r2SCAN meta-GGA run on hexagonal GaAuBa [P63/mmc] finished: density ρ = 7.83 g/cm³, cohesive energy (E_coh) = 3.42 eV atom⁻¹, density of states at the Fermi energy = 0.866 per eV per atom
r²SCAN+rVV10 run on monoclinic RhTeCl [C2/m] finished: highest hole effective mass in any crystal direction = 2.93 m_0, energy separation to the next band at the valence band maximum = 0.83 eV, minimum energy separation to the next conduction band for states near the CBM = 0.98 eV, minimum splitting between the top two valence bands near the VBM = 0.59 eV, hole effective mass along the lightest in-plane direction = 0.92 m_0, maximum-to-minimum intralayer mh* ratio = 3.2
r²SCAN+rVV10 run on tetragonal Al2NaKTe4 [P4/mcc] finished: wavenumber of the softest optical phonon = 50 cm⁻¹, highest phonon frequency at Γ with the non-analytical term correction = 364 cm⁻¹, Na vibrational wavenumber (in phase with its own images) = 94 cm⁻¹
r2SCAN meta-GGA run on tetragonal Ba2TlNaTe4 [I-42m] finished: optical permittivity ε_opt = 8.38